- cubic AgMg2Sb (Fm-3m): PET-MAD-S 1.6+D3(BJ) (machine-learned potential) volume 20.4 Å³/atom
- triclinic GaPSSe3 (P1), +1.5% biaxial strain in the (001) plane, other dimensions held: DFT-r2SCAN (remark: without LO-TO splitting) top optical phonon 503 cm-1